compound  theory  shortest interatomic distance across the interface [Å]  interface dipole barrier [eV]
NbN(100) (Fm-3m)/NaScO$_2$(10-14) (R-3m) stack, fit 2  r2SCAN+rVV10  2.46  0.940
Ag$_3$Sn(001) (Pmmn)/ZnSb$_2$O$_6$(100) (P4$_2$/mnm) stack  r2SCAN+rVV10  2.09  -1.95
P63/mmc Tl(0001) on Pnnm InS(101)  r2SCAN+rVV10  3.01  -0.861
P63/mmc La(0001) on P3121 GaPO4(0001)  r2SCAN+rVV10  2.32  -0.222
Pm-3m VIr3(100) on Fd-3m MgIn2S4(100)  r2SCAN+rVV10  2.33  0.117
Co$_2$FeAl(100) (Fm-3m)/BiCuS$_2$(001) (Pnma) stack  r2SCAN+rVV10  2.17  -0.635
CoSi$_2$(110) (Fm-3m)/CdS(110) (F-43m) stack  r2SCAN+rVV10  2.30  0.143
P63/m Nb3Se4(10-10) on F-43m AlAs(110)  r2SCAN+rVV10  2.60  -1.26